DFT results

Formula, Symmetry, Case, Functional, Remark, Surface energy σ [J m⁻²]
double perovskite La2MgO6Ti(10-1) surface, -, -, r2SCAN, -, 1.3
CaO4Rh2(100) surface, No. 62, -, r²SCAN+rVV10, -, 1.7
ordered Mg0.5Zn0.5O(11-20) surface, No. 156, -, r2SCAN, -, 1.4
CuSbSe(001) surface, No. 31, -, r2SCAN, -, 0.4
CuCdGaS3, C2221, (310) surface, r2SCAN, -, 0.5
LaMo6S8(10-11) surface, No. 148, -, r2SCAN, -, 0.7
AgHg2InTe4(001) surface, No. 121, -, r²SCAN+rVV10, -, 0.2
Co2Pd3(01-12) surface, No. 166, -, r2SCAN, -, 1.6
AgBi3Pd12(114) surface, No. 123, -, r2SCAN, -, 1.1
K2(NO2)(NO3), Ima2, (110) surface, r2SCAN, perhaps lowered by a distortion, 0.3
AlHf3N2(20-21) surface, No. 194, -, r2SCAN, -, 1.9
H64Sn15Ti(011) surface, No. 1, -, r²SCAN+rVV10, -, 0.1
LaO6RhTe(0001) surface, No. 163, -, r2SCAN, perhaps lowered by a distortion, 1.4
raspite-type O4PbW(001) surface, -, -, r²SCAN+rVV10, -, 0.4
LaNiSi2(150) surface, No. 63, NM calculation, r2SCAN, -, 1.4
HfO3Zn(10-14) surface, No. 161, -, r2SCAN, may be polar, 1.8
CuHf2Re(331) surface, No. 225, -, r2SCAN, -, 2.2
As3Cd2PSn2(201) surface, No. 5, -, r²SCAN+rVV10, -, 0.8
FeGe24Sc4V23(110) surface, No. 5, -, r2SCAN, -, 1.8
Ag4PbPd5Ti2(001) surface, No. 123, -, r2SCAN, -, 0.6
AlC2Nb5(013) surface, No. 71, -, r2SCAN, perhaps lowered by a distortion, 2.1
Y4TeS2, Cmcm, (012) surface, r²SCAN+rVV10, -, 1.0
BiO24Sc7Y8(001) surface, No. 2, -, r2SCAN, -, 1.3
F40GaMg8Sb7(010) surface, No. 1, -, r2SCAN, -, 0.3
NiY3(031) surface, No. 62, -, r2SCAN, -, 1.1
CdLa2Rh2(221) surface, No. 127, -, LDA, -, 1.1
Al5BaPt2(011) surface, No. 71, -, r2SCAN, -, 1.2
Ag2GaZn(111) surface, No. 25, -, r2SCAN, -, 0.9
Ga3Ir(0001) surface, No. 194, -, r2SCAN, -, 0.7
K3MnO3, P21/c, (001) surface, r²SCAN+U, -, 0.5
Ni2O(PO4), Pnma, (101) surface, r2SCAN, -, 1.1
Cd2MgSe4Zn(114) surface, No. 82, -, r²SCAN+rVV10, -, 0.7